Computed values

| Formula | Space group | Theory | Harmonic average of the effective mass of holes over crystal directions [m_0] |
|---|---|---|---|
| CdSSe₄ | No. 31 | r2SCAN+D3(BJ) | 0.537 |